Sc₂Zr₂Rh₃ (R-3m, No. 166) / r²SCAN / density of states at the Fermi level 0.49 per eV per atom
Y₆BSe₃S₂ (C2/m, No. 12) / r²SCAN / L* 57 / a* (CIELAB colour) 8 / CIE 1976 b* coordinate 10 / CIELAB chroma 13
KTlAgCl3 (P21/m) / r²SCAN+rVV10 / volume per atom 29.7 Å³ per atom
AgHg₂InBr₄ (P1, No. 1) / r²SCAN+rVV10 / volume per atom 31.4 Å³ per atom
Y3AlC (Pm-3m) / r²SCAN / Vzz(Y) -22.4 ×10²¹ V/m² / ηQ(Y) 0.00 / Vzz(Al) 0.00 ×10²¹ V/m² / Vzz(C) 0.00 ×10²¹ V/m²
Cs₅SbS₄F₂ (Amm2, No. 38) / r²SCAN+rVV10 / volume per atom 36.3 Å³ per atom
Pd₄CuSn (C2/m, No. 12) / r²SCAN / average Bader volume of Pd 16.1 Å³ / average Bader volume of Cu 11.7 Å³ / average Bader volume of Sn 15.0 Å³
GdY₂PtAu₂In₃ (Amm2, No. 38), 155Gd nuclear gamma resonance (NGR) spectrum / r²SCAN / gadolinium isomer shift δIS (rel. to source in SmPd₃ matrix) 0.40 mm/s / electric quadrupole interaction parameter eQV_zz for gadolinium -1.66 mm/s / Vzz(Gd) -3.78 ×10²¹ V/m² / ηQ(Gd) 0.73
VWCr2 (P4/mmm) / r²SCAN / N(EF) with SOC 0.52 per eV per atom / E_coh (SOC) 4.74 eV/atom
Ca₅Pd₂Au₂ (Cmce, No. 64) / r²SCAN / L* 80 / a* (CIELAB colour) 0.00 / CIE 1976 b* coordinate 14 / CIELAB chroma 14
Y₂Mg₃Au₄ (P-3m1, No. 164) / r²SCAN / ε″ (interband, 0.5 eV) 69 / ε″ (interband, 0.75 eV) 60 / ε″ (interband, 1 eV) 41 / ε″ (interband, 1.25 eV) 28 / ε″ (interband, 1.5 eV) 23 / ε″ (interband, 2 eV) 12
Y₂Ni₃AgGe₄ (P-4m2, No. 115) / r²SCAN / Bader partial charge averaged over Y sites 1.74 e / Bader partial charge averaged over Ni sites -0.50 e / Bader partial charge averaged over Ag sites -0.43 e / Bader partial charge averaged over Ge sites -0.39 e
BaMg₂Si₂O₇ (C2/c, No. 15) / r²SCAN shifted to the HSE06 gap / zero-frequency electronic refractive index 1.63 / optical permittivity ε_opt 2.67 / real refractive index (589 nm) 1.65 / long-wavelength birefringence 0.014 / birefringence Δn at 589 nm 0.014 / Vd 68
Tl₂CaP₄O₁₂ (I-4, No. 82) / r²SCAN / Bader partial charge averaged over Tl sites 0.85 e / Bader partial charge averaged over Ca sites 1.72 e / Bader partial charge averaged over P sites 3.85 e / Bader partial charge averaged over O sites -1.57 e
Th₆OsCl₁₅ (Im-3m, No. 229) / r²SCAN+rVV10 / volume per atom 31.9 Å³ per atom
Sr₃YIn₄ (P4/mmm, No. 123) / r²SCAN / ħω_p 4.35 eV / RMS Fermi velocity 6.42 ×10⁵ m/s / ρ0 × λ 18.1 ×10⁻¹⁶ Ω m² / ħω_p,min 3.67 eV / maximum plasma energy ħω_p 4.66 eV / product of bulk resistivity and mean free path (ρ0λ) along the optimal axis 16.2 ×10⁻¹⁶ Ω m²
chromium pentafluoride (C2/c, No. 15) / r²SCAN+U+rVV10 / m*_DOS (electrons) 3.2 m₀ / effective conduction band density of states (300 K) 1.5e+20 cm^-3 / spacing of the two lowest conduction bands in the spin channel of the CBM 0.08 eV / energy of the opposite-spin conduction band minimum above the CBM 0.87 eV / effective hole mass 11 m₀ / valence-band density-of-states effective mass 6.8 m₀
Ba₅Bi₃Cl (I4/mcm, No. 140) / r²SCAN+rVV10 / number of electrons in occupied 5p states per Ba atom 6.0 / occupied Ba 5p band centre relative to the VBM -14.24 eV / number of electrons in occupied 6s states per Bi atom 1.9 / occupied Bi 6s band centre relative to the VBM -9.92 eV / number of electrons in occupied 6p states per Bi atom 4.9 / occupied Bi 6p band centre relative to the VBM -1.45 eV
BaLaPd₂Sn₄ (Amm2, No. 38) / r²SCAN / C_abs/V of a small sphere in water (400–700 nm) 19 μm²/μm³ / C_abs/V of a small sphere in water (700–1350 nm) 8.2 μm²/μm³
hexagonal yttrium hydroxide / r²SCAN / Vzz(H) 4.52 ×10²¹ V/m² / ηQ(H) 0.01 / unsigned quadrupole coupling constant (QCC) of H 0.312 MHz / maximum hydrogen nuclear quadrupole resonance (NQR) frequency 0.235 MHz
Ag₇RhF₁₂ (R-3, No. 148) / r²SCAN / average Bader volume of Ag 18.0 Å³ / average Bader volume of Rh 11.3 Å³ / average Bader volume of F 13.4 Å³
Pd₈AgSi₂ (Immm, No. 71) / r²SCAN / density of states at the Fermi level 0.36 per eV per atom
EuY2TaO7 (Cmcm) / r²SCAN / number of electrons in occupied 5d states per Eu atom 1.1 / occupied Eu 5d band centre relative to the VBM -2.78 eV / number of electrons in occupied 4f states per Eu atom 6.2 / occupied Eu 4f band centre relative to the VBM -0.95 eV / number of electrons in occupied 4d states per Y atom 1.1 / occupied Y 4d band centre relative to the VBM -2.99 eV
Cs₃PaSn₂S₆ (C2/m, No. 12) / r²SCAN+rVV10 / electron band mass 13.00 m₀